DFT results

Crystal; System; Theory; Remark; Segregation energy, E_seg, with respect to the most stable bulk site in Mo (negative for attraction) [eV]
Cl diffusion along the Σ17 (530)[001] symmetric tilt grain boundary in bcc Mo; -; PBEsol; the same calculation in r2SCAN missed its lab check; -1.70
B diffusion along the coincidence interface of Mo(001) with TiN(001); 8:9 heterointerface supercell, azimuthal angle 45°, misfit strain of -0.7% and -0.7% accommodated in TiN; RPBE; "the same calculation in r2SCAN missed its lab check; an idealized interface"; -2.63
Cl diffusion along the coincidence interface of Mo(110) with bcc Ta(110); 9:8 coincidence cell, rotation angle 19.5°, Ta strained by 1.1% and 1.1%; PBEsol; "the same calculation in r2SCAN missed its lab check; an idealized interface; metastable, as the host can rebuild around the defect; the defect probably lies lower away from the interface; an atom of the conductor has entered the other material"; -1.65